DFT results

| compound | space group | functional | powder d<sub>eff</sub> [pm/V] | largest second-harmonic generation d coefficient for all-parallel polarisations [pm/V] | Miller coefficient [pm/V] |
|---|---|---|---|---|---|
| MoLu<sub>2</sub>O<sub>6</sub> | I-42m | r2SCAN | 1.50 | 2.05 | 0.056 |